Simulation summary

formula & symmetry & theory & result \\
\hline
Nb2Fe21B6 & Fm-3m & r²SCAN & net magnetization 1.78 T; spin polarization P at the Fermi energy -43 % \\
Mn3VSb2(PO4)6 & R3 & r2SCAN+U & net magnetization 0.050 T \\
Fr2AgAmI6 & Fm-3m & r2SCAN+rVV10 & net magnetization 0.16 T; spin polarization P at the Fermi energy 100 % \\
Ca2Mn2Ni15 & R-3m & r²SCAN & net magnetization 0.79 T; spin polarization P at the Fermi energy -67 % \\